First-principles data

Compound & Symmetry & System & Theory & Remark & Voronoi spin population of the atom [electrons] \\
\hline
4H-silicon carbide & P6$_3$mc & Sc$_{Si}$–Mg$_{Si}$ center, 4H polytype, charge 0, spin 3/2, on the hexagonal site of Si and the quasi-cubic site of Si, about Cs symmetry, nucleus: Sc with 4 C at 2.10 to 2.15 Å, part of the defect, 2.1 Å from the atom with the most spin & PBEsol on HSE06 geometries & the ground state is unsure & 0.077 \\
monoclinic HfO2 & P21/c & Sn on Hf's site next to Sn on Hf's site, charge +1, spin 1/2, about C1 symmetry, nucleus: Sn with 7 O at 2.03 to 2.36 Å, part of the defect, 2.17 Å from the atom with the most spin & r2SCAN on HSE06 geometries & - & -0.006 \\